DFT results

We ran r2SCAN on HSE06 geometries on a Sc–H defect pair (Sc_Hf–H_i) in monoclinic HfO2 (P21/c, monoclinic) (charge +1, spin 1/2, about C1 symmetry, nucleus: O with 2 Hf at 2.15 to 2.19 Å and 1 Sc at 2.27 Å, with the most spin) and found that its eQV_zz/h at the ¹⁷O nucleus is -11.4 MHz and its N↑ − N↓ in the atom's Voronoi cell is 0.663 electrons.